* magnesium antimonide (Mg3Sb2) in C2/m, no. 12: r2SCAN+rVV10 energy of formation -0.46 eV/atom; vs lab value: Mg3Sb2 (P-3m1): formation enthalpy -68.1 kcal/mol